With HSE06 ΔSCF on r2SCAN+rVV10 geometries, we obtain for a C atom (in C4H10Al; bonded to 3 H and C; one of 2 alike) of reacted AlEt3 (split into C4H10AlCl (with Cl from the slab, with no bond to the surface) and C2H5 (on Si)) on Si(100)-(2×1):Cl with Cl–Si–Si–Cl dimers (at a coverage of 0.85/nm²) (remark: not checked against measurements; other products may be lower) a C 1s XPS chemical shift vs. C bonded to 3 H and one C in gaseous triethylaluminium of -0.90 eV.
Calculations on a C atom (in C4F6; bonded to 2 C and F) of reacted hexafluorobutadiene (turned into C5H3F6 (with CH3 from the slab, on Si)) on SiO2(101) (α-cristobalite, 4.9 Si–CH3 nm⁻²) (at a coverage of 0.61/nm²) with r2SCAN ΔSCF on r2SCAN+rVV10 geometries (remark: not checked against measurements; other products may be lower) yield a core-level C 1s binding-energy shift (relative to C bonded to 2 C and F in gaseous C4F6) of -1.58 eV, an initial-state part of the C 1s shift (relative to C bonded to 2 C and F in gaseous C4F6) of -0.62 eV and a final-state (screening) part of the C 1s shift (relative to C bonded to 2 C and F in gaseous C4F6) of -0.96 eV.
With PBEsol ΔSCF on r2SCAN+rVV10 geometries, we obtain for a C atom (in C4H10Al; bonded to 3 H and C; one of 2 alike) of reacted AlEt3 (split into C4H10Al (on O) and C2H5 (on Mo)) on Mo(110) with half a monolayer of O adsorbed at three-fold hollows in a (2×1) pattern (at a coverage of 0.89/nm²) (remark: not checked against measurements; other products may be lower) a core-level C 1s binding-energy shift (relative to C bonded to 3 H and C in gaseous AlEt3, after adding the adsorbate-free surface's work function) of -1.02 eV.
With r2SCAN ΔSCF on r2SCAN+rVV10 geometries, we obtain for a C atom (in C4H10AlO; bonded to H, O and 2 C) of reacted AlMe2(OiPr) (split into C4H10AlO (on Ru) and CH3 (on Ru)) on Ru(0001) (clean surface) (at a coverage of 0.99/nm²) (remark: not checked against measurements; other products may be lower) a core-level C 1s binding-energy shift (relative to C bonded to H, O and 2 C in gaseous AlMe2(OiPr), after adding the adsorbate-free surface's work function) of -0.88 eV, an initial-state part of the C 1s shift (relative to C bonded to H, O and 2 C in gaseous AlMe2(OiPr), after adding the adsorbate-free surface's work function) of 1.50 eV and a final-state (screening) part of the C 1s shift (relative to C bonded to H, O and 2 C in gaseous AlMe2(OiPr), after adding the adsorbate-free surface's work function) of -2.38 eV.
With PBEsol ΔSCF on r2SCAN+rVV10 geometries, we obtain for a C atom (bonded to 2 C and S) of intact adsorbed PhSH on TiN(100) (clean surface) (at a coverage of 0.86/nm²) (remark: not checked against measurements) a core-level C 1s binding-energy shift (relative to C bonded to 2 C and S in gaseous PhSH, after adding the adsorbate-free surface's work function) of -2.60 eV.
With PBEsol ΔSCF on r2SCAN+rVV10 geometries, we obtain for a C atom (bonded to 3 H and C; one of 2 alike) of intact adsorbed AlMe2(OiPr) on amorphous Al2O3 with 7.2 OH per nm² (coverage 0.90 per nm²) (remark: not checked against measurements; one small patch, and a learned potential made the glass; the surface is metastable, as it has a lower form; a bond of the surface opens) a C 1s binding energy minus that of C bonded to 3 H and one C in gaseous AlMe2(OiPr) of -0.51 eV.
Calculations on a C atom (bonded to 2 O and C) of intact adsorbed EtCOOH on amorphous HfO2 surface with OH at an areal density of 6.7 nm⁻² (at a coverage of 0.84/nm²) with PBEsol ΔSCF on r2SCAN+rVV10 geometries (remark: not checked against measurements; one small patch, and a learned potential made the glass; less sure, as electrons probably drifted into a level that the hole pulls down) yield a core-level C 1s binding-energy shift (relative to C bonded to 2 O and C in gaseous EtCOOH) of -1.29 eV.
Calculations on a C atom (in C4H10AlO; bonded to H, O and 2 C) of the adsorbed product of the step N-H* + AlMe2(OiPr) → N-AlMe(OiPr)* + CH4 on (0001)-oriented β-Si3N4 with surface concentrations of 6.0 × 10¹⁴ NH2/cm² and 6.0 × 10¹⁴ NH/cm² (at a coverage of 0.67/nm²) with PBEsol ΔSCF on r2SCAN+rVV10 geometries (remark: not checked against measurements; the product may have lower forms) yield a chemical shift of the C 1s binding energy against C with H, O and 2 C neighbours in a free dimethylaluminium isopropoxide (DMAI) molecule of -1.69 eV.